When Hg3STe2(100) [Cmc21] (6.7 Å film) is calculated with DFT (LDA), the ionisation energy is 5.6 eV. We ran DFT (r2SCAN) on Be2ZnCdSi4P8 [C2] and found that its formation energy is -0.3 eV per atom.